the study of adsorption in HSE06 (starting from r²SCAN's structures) predicts that the (10-10) surface plane of AlGeO3 (P-31m) (slab: large) has an energy of adsorption of OH from the Heyd–Scuseria–Ernzerhof (HSE06) functional of 1.58 eV.